intermetallic ScMgPtAg [F$\bar{4}$3m, No. 216] by r²SCAN → C$_{11}$ 143 GPa, C$_{12}$ 94.0 GPa, C$_{44}$ 51.4 GPa
RbNiRhS3 [P21/m] by r²SCAN (remark: With all its spins parallel, the crystal lies 48 meV per spin above this order in r2SCAN, which is far less than in the model. So its spins don't follow the model, and none of these values can be relied on) → θ$_{CW}$ -918 K
SrMnTi(PO$_4$)$_3$ [Cc, No. 9] by r²SCAN+U → shortest P–O bond length 1.51 angstrom, shortest Mn–O bond length 1.86 angstrom, shortest Ti–O bond length 1.88 angstrom, shortest Sr–O bond length 2.51 angstrom
yttrium nickel arsenide (YNi$_2$As$_2$) [P4/nmm, No. 129] by r²SCAN → ħω_p (intraband, unscreened) 3.98 eV, minimum Drude plasma frequency over polarization directions 3.23 eV, first (lowest) plasmon energy 17.99 eV, solar absorptance of an opaque sample 44 %, luminous transmittance T$_{lum}$ for a 10 nm thin film 26 %, width of the hyperbolic frequency range 0.00 eV
NaGeOsO$_5$ [C2/c, No. 15] by HSE → calculated minimum direct band gap 2.37 eV
intermetallic La$_2$Pt$_4$InSn [P$\bar{3}$m1, No. 164] by r²SCAN → atomic volume 22 Å³/atom
Ba$_6$Y$_3$Cu$_6$Co$_3$O$_{22}$ [P2/m, No. 10] by HSE → maximum magnitude of the atomic-sphere moment μ(Co) 2.56 Bohr magnetons, maximum magnitude of the atomic-sphere moment μ(Cu) 0.72 Bohr magnetons, maximum magnitude of the atomic-sphere moment μ(O) 0.19 Bohr magnetons
intermetallic Pd$_8$PtIn$_2$ [C2/m, No. 12] by r²SCAN → density of states at the Fermi level with spin-orbit coupling 0.63 per eV per atom
Rb$_2$ZrSiO$_5$ [Pnma, No. 62] by r²SCAN → atomic volume 14 Å³/atom
intermetallic Ba$_4$Ag$_2$Au [C2/m, No. 12] by r²SCAN → enthalpy of formation -0.4 eV per atom
intermetallic MgZr$_2$Rh$_3$ [P4/mmm, No. 123] by r²SCAN → real part of the relative permittivity at 633 nm -0.32, imaginary dielectric function ε$_2$(633 nm) 15
intermetallic CaInGa [C2/m, No. 12] by r²SCAN → imaginary dielectric function ε$_2$ (interband only) at 3 eV 16, imaginary dielectric function ε$_2$ (interband only) at 5 eV 4.9